DFT results

Calculations on KNbSe2 (P63/mmc) with r2SCAN yield a r2SCAN starting-point direct band gap of 1.24 eV.